MnFeCoSn (F-43m) (-2.25% uniaxial strain along [110], other dimensions held) was studied in GGA-PBEsol, where its near-Fermi-level density of states (DOS, window half-width ≈ 0.2 eV) equals 0.768 states/eV per atom, its average Fermi velocity equals 1.603 10⁵ m/s, its near-EF spin polarization equals 73.63 %, its largest local magnetic moment (spin contribution) equals 2.775 Bohr magnetons, its strain energy equals 7.151 meV/atom and its σ (uniaxial, tension positive) equals -8.154 GPa.
W2NbSi6 (C2/m, No. 12) was studied in DFT-LDA, where its near-Fermi-level density of states (DOS, window half-width ≈ 0.2 eV) equals 0.258 states/eV per atom.
α-tungsten silicide was studied in SCAN, where its near-Fermi-level density of states (DOS, window half-width ≈ 0.2 eV) equals 0.070 states/eV per atom.
IrPdSi (Amm2, No. 38) (on the lattice of PdNiSi) was studied in GGA-PBE, where its near-Fermi-level density of states (DOS, window half-width ≈ 0.2 eV) equals 0.527 states/eV per atom.
Sr2ZrNbO6 (P4/mmm) was studied in r2SCAN meta-GGA, where its near-Fermi-level density of states (DOS, window half-width ≈ 0.2 eV) equals 0.214 states/eV per atom.
Within PBE+D3(BJ), SbTaBi2I2 (P-6m2, No. 187) is found to have a near-Fermi-level density of states (DOS, window half-width ≈ 0.2 eV) of 0.666 states/eV per atom.
Within PBE+D3, indium monobismuthide (Immm, No. 71) (+0.5% uniaxial strain along [100]) is found to have a near-Fermi-level density of states (DOS, window half-width ≈ 0.2 eV) of 0.433 states/eV per atom and an average Fermi velocity of 11.60 10⁵ m/s.
Within GGA-PBEsol, FeB-type TiSi (Pnma) is found to have a near-Fermi-level density of states (DOS, window half-width ≈ 0.2 eV) of 0.886 states/eV per atom.
CoMnTe2 (P-3m1, No. 164) was studied in GGA-PBE (remark: doubtful), where its near-Fermi-level density of states (DOS, window half-width ≈ 0.2 eV) equals 0.975 states/eV per atom, its average Fermi velocity equals 3.051 10⁵ m/s and its near-EF spin polarization equals -46.26 %.
Within GGA-PBE, titanium monoboride (Pnma, No. 62) (+3% biaxial strain in the (100) plane) is found to have a near-Fermi-level density of states (DOS, window half-width ≈ 0.2 eV) of 0.563 states/eV per atom, a strain energy of 26.59 meV/atom and an average in-plane normal stress (+ tensile, − compressive) of 12.68 GPa.
Within optB88-vdW, PbSiGe2 (P3m1, No. 156) (-2.25% uniaxial strain along [0001]) is found to have a near-Fermi-level density of states (DOS, window half-width ≈ 0.2 eV) of 0.125 states/eV per atom.
Nb3CP2 (P-3m1, No. 164) was studied in GGA-PBE, where its near-Fermi-level density of states (DOS, window half-width ≈ 0.2 eV) equals 0.521 states/eV per atom.